AgCuZnGeTe₄ (I4̄), temperature: 300 K | r²SCAN+rVV10 | κ_L: 3.2 W/(m·K) | isotopically pure κ_ph: 3.3 W/(m·K) | lattice contribution to the thermal conductivity with 100 nm grains: 1.8 W/(m·K) | lattice thermal diffusivity: 2.3 mm²/s | C_V: 1.41 MJ/(m³ K) | heat-capacity-weighted relative anharmonic linewidth (% of phonon frequency): 2.1
strontium aluminum carbide (SrAl₂C₂) (P3̄m1), temperature: 600 K | DFT-r2SCAN | κ_L: 9.0 W/(m·K) | isotopically pure κ_ph: 9.1 W/(m·K) | lattice contribution to the thermal conductivity with 100 nm grains: 6.1 W/(m·K) | lattice thermal diffusivity: 3.3 mm²/s | C_V: 2.71 MJ/(m³ K) | heat-capacity-weighted relative anharmonic linewidth (% of phonon frequency): 2.1
zirconium molybdate (C2/c), temperature: 600 K | DFT-r2SCAN | κ_L: 1.5 W/(m·K) | isotopically pure κ_ph: 1.5 W/(m·K) | lattice contribution to the thermal conductivity with 100 nm grains: 1.5 W/(m·K) | lattice thermal diffusivity: 0.53 mm²/s | C_V: 2.86 MJ/(m³ K) | heat-capacity-weighted relative anharmonic linewidth (% of phonon frequency): 6.8
CdBeSe2 (Cm), at 600 K | DFT-r2SCAN | κ_L: 3.0 W/(m·K) | isotopically pure κ_ph: 3.0 W/(m·K) | lattice contribution to the thermal conductivity with 100 nm grains: 1.9 W/(m·K) | lattice thermal diffusivity: 1.6 mm²/s | C_V: 1.80 MJ/(m³ K) | heat-capacity-weighted relative anharmonic linewidth (% of phonon frequency): 2.8
Ca4GeP4 (P42/nmc), at 300 K | DFT-r2SCAN | phononic part of the thermal conductivity for heat flow along the crystallographic a axis: 4.1 W/(m·K) | lattice thermal conductivity κ_l in the b direction: 4.1 W/(m·K) | lattice part of the thermal conductivity along c: 3.3 W/(m·K)
TlRaIO₆ (P312), temperature: 600 K | DFT-r2SCAN | κ_L: 1.0 W/(m·K) | isotopically pure κ_ph: 1.0 W/(m·K) | lattice contribution to the thermal conductivity with 100 nm grains: 0.93 W/(m·K) | lattice thermal diffusivity: 0.47 mm²/s | C_V: 2.21 MJ/(m³ K) | heat-capacity-weighted relative anharmonic linewidth (% of phonon frequency): 6.5
calcite-type chromium(III) borate, temperature: 600 K | r²SCAN+U | κ_L: 21 W/(m·K) | isotopically pure κ_ph: 22 W/(m·K) | lattice contribution to the thermal conductivity with 100 nm grains: 15 W/(m·K) | lattice thermal diffusivity: 5.4 mm²/s | C_V: 3.98 MJ/(m³ K) | heat-capacity-weighted relative anharmonic linewidth (% of phonon frequency): 1.4
barium gold fluoride (BaAuF₆) (P1̄), temperature: 300 K | DFT-r2SCAN | phononic part of the thermal conductivity for heat flow along the crystallographic a axis: 2.1 W/(m·K) | lattice thermal conductivity κ_l in the b direction: 1.9 W/(m·K) | lattice part of the thermal conductivity along c: 1.8 W/(m·K)
Cr₄Se₃S₃ (R3), temperature: 600 K | DFT-r2SCAN | phononic part of the thermal conductivity for heat flow along the crystallographic a axis: 4.9 W/(m·K) | lattice thermal conductivity κ_l in the b direction: 4.9 W/(m·K) | lattice part of the thermal conductivity along c: 3.3 W/(m·K)
TlTbP₂Se₆ (P2₁), temperature: 300 K | r²SCAN+rVV10 | κ_L: 0.69 W/(m·K) | isotopically pure κ_ph: 0.70 W/(m·K) | lattice contribution to the thermal conductivity with 100 nm grains: 0.50 W/(m·K) | lattice thermal diffusivity: 0.47 mm²/s | C_V: 1.47 MJ/(m³ K) | heat-capacity-weighted relative anharmonic linewidth (% of phonon frequency): 2.2
zinc telluride (P6₄22), temperature: 300 K | r²SCAN+rVV10 | phononic part of the thermal conductivity for heat flow along the crystallographic a axis: 4.1 W/(m·K) | lattice thermal conductivity κ_l in the b direction: 4.1 W/(m·K) | lattice part of the thermal conductivity along c: 4.7 W/(m·K); vs experiment: ZnTe (cubic, F-43m): thermal conductivity 0.18 W/(cm K), or 18 W/(m K) (300 K)
defect chalcopyrite cadmium gallium selenide, temperature: 300 K | r²SCAN+rVV10 | phononic part of the thermal conductivity for heat flow along the crystallographic a axis: 4.5 W/(m·K) | lattice thermal conductivity κ_l in the b direction: 4.5 W/(m·K) | lattice part of the thermal conductivity along c: 5.3 W/(m·K)